- amorphous InGaZnO4 of low density (5.53 g/cm³), Ga atom (bonded to 4 O at 1.80 to 1.85 Å), defect-free, quenched sample 7: HSE06 on r²SCAN geometries (remark: such values missed their lab check; a learned potential made the glass) quadrupole coupling C_Q of ⁷¹Ga 15.7 MHz